Simulation summary

We ran HSE06 on 10H-SiC (P3m1) (+1% uniaxial strain along [0001], other dimensions held) and found that its calculated band gap is 2.9 eV. In experiments on unstrained SiC (phase not stated), the band gap is 3.25 eV.
We ran revM06 on GaAlAsBi (P3m1, trigonal) and found that its calculated band gap is 1.1 eV.